When Zr2Zn2Ga (P4/mbm) is calculated with r2SCAN meta-GGA, the cell volume per atom is 18 Å³/atom.
We ran r2SCAN meta-GGA on Zn2Sn2As3N (C2) and found that its electronic density of states at the Fermi level N(E_F) is 0.002 per eV per atom.